Within r²SCAN, an O atom (bonded to 1 In, 1 Ga and 2 Zn; 3.02 Å from the defect) at an O vacancy (charge 0; the missing O was bonded to 1 In and 3 Zn; nearest metals Zn at 1.7 Å, Zn at 1.9 Å, In at 2.0 Å, Zn at 2.5 Å and Ga at 3.5 Å) in InGaZnO4 in the amorphous phase (remark: not checked against measurements; a learned potential made the glass; it may ionize in a larger cell; with the core hole its sign may differ) is found to have an O 1s XPS binding energy shift (initial-state approximation) referenced to the mean of all O sites in the defect-free film of -0.04 eV and an O 1s binding energy shift without final-state effects, relative to the same atom in the absence of the defect of 0.14 eV.